CuAl3 in #123, Cd incorporated on the Al sublattice (next to 12 Al), substituted fraction x = 1/24
functional: DFT-LDA
density of states within about 0.4 eV of the Fermi level: 0.344 states/eV per atom

NbWSSe3 in P3m1
functional: DFT (PBE)
density of states within about 0.4 eV of the Fermi level: 0.389 states/eV per atom

vanadium disilicide (VSi2) in #151
functional: WC
density of states within about 0.4 eV of the Fermi level: 0.462 states/eV per atom

B20 NiSi in P213, neutral H interstitial, 32-atom cell
functional: DFT (PBE)
density of states within about 0.4 eV of the Fermi level: 0.369 states/eV per atom

WC-type zirconium monotelluride
functional: r2SCAN meta-GGA
density of states within about 0.4 eV of the Fermi level: 0.228 states/eV per atom

maldonite (Au2Bi), Cd incorporated on the Au sublattice, with 25% cadmium
functional: r2SCAN meta-GGA
density of states within about 0.4 eV of the Fermi level: 0.321 states/eV per atom

Si2CGe in #156, B incorporated on the C sublattice (site 2 of 2), with 25% boron
functional: GFN1-xTB (tight binding)
density of states within about 0.4 eV of the Fermi level: 0.166 states/eV per atom

FePtNi in #156, Ga incorporated on the Pt sublattice, with 25% gallium
functional: LDA (VWN)
density of states within about 0.4 eV of the Fermi level: 1.027 states/eV per atom
spin polarisation near the Fermi level: -35.83 %
net spin moment of the cell: 13.42 μB
largest spin moment on one atom: 2.615 μB

Hf2TaNb2C5 in #12
functional: r2SCAN meta-GGA
density of states within about 0.4 eV of the Fermi level: 0.284 states/eV per atom

YNi5 in #191
functional: DFT (PBE)
density of states within about 0.4 eV of the Fermi level: 1.119 states/eV per atom
spin polarisation near the Fermi level: -31.55 %
largest spin moment on one atom: 0.381 μB

Au3Cu3Sn2 in #38
functional: DFT (PBEsol)
density of states within about 0.4 eV of the Fermi level: 0.279 states/eV per atom

WN in P63mc, (10-10) surface, 5.1 Å film
functional: DFT (PBEsol)
remark: doubtful
density of states within about 0.4 eV of the Fermi level: 0.807 states/eV per atom

Ge in Ia-3, C substituting for Ge, 1 in 32
functional: GFN1-xTB (tight binding)
density of states within about 0.4 eV of the Fermi level: 0.219 states/eV per atom

Ni3CuAl4 in R-3m, Ga substituting for Al (14-fold site), 25% Ga
functional: DFT (PBEsol)
density of states within about 0.4 eV of the Fermi level: 0.334 states/eV per atom

Hf3Si2 in #127
functional: WC
density of states within about 0.4 eV of the Fermi level: 0.666 states/eV per atom

ordered Sb0.5As1.5In in #187, neutral Sb-site vacancy, 24-atom host supercell
functional: DFT-LDA
density of states within about 0.4 eV of the Fermi level: 0.483 states/eV per atom

BaAl4 in #71, neutral Al-site vacancy (5-fold site), 25-atom simulation cell, -3% equibiaxial strain parallel to (100)
functional: DFT (PBEsol)
density of states within about 0.4 eV of the Fermi level: 0.346 states/eV per atom

B8N7P in #6, Si incorporated on the B sublattice (site 6 of 8), with 12.5% silicon
functional: GFN1-xTB (tight binding)
remark: doubtful: it relaxed to a cell whose proportions differ from the given one's by over 8%
density of states within about 0.4 eV of the Fermi level: 0.099 states/eV per atom

tetragonal BaNi2As2
functional: DFT (PBE)
density of states within about 0.4 eV of the Fermi level: 0.752 states/eV per atom

ordered NbAs0.5P0.5 in #44
functional: revPBE
density of states within about 0.4 eV of the Fermi level: 0.276 states/eV per atom

Sr2RuNbO6 in I4/m, neutral O vacancy (4-fold site), 30-atom cell
functional: r2SCAN meta-GGA
density of states within about 0.4 eV of the Fermi level: 0.230 states/eV per atom
spin polarisation near the Fermi level: -87.97 %
net spin moment of the cell: 3 μB
largest spin moment on one atom: 0.965 μB

TaWSe2Te2 in #156
functional: DFT-LDA
density of states within about 0.4 eV of the Fermi level: 0.417 states/eV per atom

Ti6CN5 in #12, O incorporated on the N sublattice (site 3 of 3), with 20% oxygen
functional: DFT (PBEsol)
density of states within about 0.4 eV of the Fermi level: 0.396 states/eV per atom

HfWVIrO8 in #47
functional: DFT (PBE)
density of states within about 0.4 eV of the Fermi level: 0.518 states/eV per atom
spin polarisation near the Fermi level: 27.26 %
largest spin moment on one atom: 1.264 μB

HfZr3C2N2 in #8
functional: SCAN
density of states within about 0.4 eV of the Fermi level: 0.234 states/eV per atom

Zr2Ti2C3N in #160, Nb incorporated on the Ti sublattice (next to 6 C), with 25% niobium
functional: DFT (PBEsol)
density of states within about 0.4 eV of the Fermi level: 0.248 states/eV per atom

AuCdSb in #216
functional: DFT-LDA
density of states within about 0.4 eV of the Fermi level: 0.296 states/eV per atom

Sc3MgC in #221
functional: SCAN
density of states within about 0.4 eV of the Fermi level: 0.834 states/eV per atom

Si2GeSn in R3m, Sb substituting for Sn, 1 in 7
functional: DFT (PBE)
remark: doubtful
density of states within about 0.4 eV of the Fermi level: 0.175 states/eV per atom

FePt4Ni3 in #115, neutral Fe-site vacancy, 32-atom host supercell
functional: DFT-LDA
density of states within about 0.4 eV of the Fermi level: 1.368 states/eV per atom
spin polarisation near the Fermi level: -18.06 %
largest spin moment on one atom: 2.843 μB

Ti4Co7Ge6 in Im-3m, Au substituting for Co (4-fold site), 7.14% Au
functional: DFT-LDA
remark: doubtful
density of states within about 0.4 eV of the Fermi level: 0.737 states/eV per atom

Pd2Co3NiO6 in #12
functional: optB86b-vdW
density of states within about 0.4 eV of the Fermi level: 0.440 states/eV per atom